DFT results

[r2SCAN+D4] Si2CN4 (Aea2), -1% biaxial strain in the (001) plane (remark: without LO-TO splitting): top zone-centre optical mode = 2365 1/cm
[PET-OMAD-S (machine-learned potential)] Al2GaB2P5 (Cm), ε = +4.5% along [010], all other strain components zero (remark: without LO-TO splitting): top zone-centre optical mode = 674 1/cm
[PBEsol] AgSnSeF (P4/nmm) (remark: without LO-TO splitting): top zone-centre optical mode = 236 1/cm
[PET-OMAD-S (machine-learned potential)] SnHfSi2O8 (Cmmm) (remark: without LO-TO splitting): top zone-centre optical mode = 846 1/cm
[MACE-MPA-0+D3(BJ) (machine-learned potential)] Ga3AlNAs3 (Pm) (remark: without LO-TO splitting): top zone-centre optical mode = 443 1/cm
[PBEsol] Li3Ga (Fm-3m) (remark: without LO-TO splitting): top zone-centre optical mode = 389 1/cm
[MACE-MPA-0+D3(BJ) (machine-learned potential)] HfCl3Br (Pmn21) (remark: without LO-TO splitting): top zone-centre optical mode = 377 1/cm
[rVV10] O (C2/m) (remark: without LO-TO splitting): top zone-centre optical mode = 1489 1/cm
[SevenNet-0 (machine-learned potential)] Zn2InGa3O8 (R-3m) (remark: without LO-TO splitting): top zone-centre optical mode = 624 1/cm
[r2SCAN+D3(BJ)] ZrPt2SSe5 (P3m1), [0001] axis strained uniaxially by +1.5% (remark: without LO-TO splitting): top zone-centre optical mode = 317 1/cm
[SevenNet-l3i5 (machine-learned potential)] Sc3TiBi2P2 (P3m1) (remark: without LO-TO splitting): top zone-centre optical mode = 336 1/cm
[rVV10] In2Si4O11 (P-1) (remark: without LO-TO splitting): top zone-centre optical mode = 1011 1/cm
[vdW-DF3-opt2] Sc3AlO (Pm-3m) (remark: without LO-TO splitting): top zone-centre optical mode = 502 1/cm
[HISS] InZrCu4 (F-43m) (remark: without LO-TO splitting): top zone-centre optical mode = 295 1/cm
[SevenNet-0 (machine-learned potential)] Sb3GaS4Te2 (Cm) (remark: without LO-TO splitting): top zone-centre optical mode = 318 1/cm
[r2SCAN] SnAlF5 (Immm) (remark: without LO-TO splitting): top zone-centre optical mode = 607 1/cm